First-principles data

formula & symmetry & case & experiment & theory & result \\
\hline
monoclinic Cd6Te5Se & #8 & ε_biax = +0.75% in the (010) plane & - & HSE06 & calculated E_g^dir 1.290 eV; elastic strain energy 0.776 meV/atom; mean in-plane stress (negative in compression) 0.486 GPa \\
rhombohedral SrHfF6 & #166 & - & - & DD-r²SCANH & calculated E_g^dir 12.21 eV \\
rhombohedral In3Al2As5 & #160 & - & - & evGW0@r²SCAN & calculated E_g^dir 1.100 eV \\
BaTiO3 & P21/m & - & BaTiO3 (tetragonal, P4mm): smallest direct gap = 3.13 eV (single crystal, 298 K, from k^2 extrapolation, optical absorption edge) & HSE06 & calculated E_g^dir 5.723 eV \\